transition-state theory on rev-vdW-DF2//r²SCAN+rVV10 (no better than guessing on published processes) gives the initial uptake of tetrakis(dimethylamido)hafnium after the inhibitor butanal (100 Pa; a full layer wherever it stays) on bare Mo(110) versus amorphous HfO2 with 6.7 OH per nm² (precursor at 10 Pa) (remark: this method missed its lab check on sticking probabilities; first steps on ideal surfaces, not a film's selectivity; one patch of a glass that a learned potential made; this approach missed its lab check on selectivity; uptake on HfO2 is rough; uptake on Mo(110) may be too high) a lg of the substrate-to-substrate uptake rate ratio, Mo(110) divided by HfO$_2$, T = 150 °C of -42.4, a lg of the substrate-to-substrate uptake rate ratio, Mo(110) divided by HfO$_2$, T = 250 °C of -36.3 and a lg of the substrate-to-substrate uptake rate ratio, Mo(110) divided by HfO$_2$, T = 350 °C of -31.9.